hexagonal PdPrSn in No. 189 by DFT-r2SCAN -> EFG V_zz (Sn) 9.79 ×10²¹ V/m², (V_xx − V_yy)/V_zz at the Sn site 0.24